monoclinic ordered Hf0.75Zr0.25O2 in C2/m by HSE → calculated minimum direct energy gap 5.392 eV
tetragonal PtZn2Cu4 in I4/mmm by LDA (VWN) → DOS near EF (about ±0.2 eV) 0.202 states/eV per atom
trigonal HfSn2Te6 in P-3m1, +1% biaxial strain in the (0001) plane by r2SCAN+D3(BJ) (remark: without LO-TO splitting) → maximum zone-center phonon frequency (no LO-TO splitting) 195 cm⁻¹
Cd2SnGeN4 in I-4 by GGA-PBEsol → E_form 0.0 eV atom⁻¹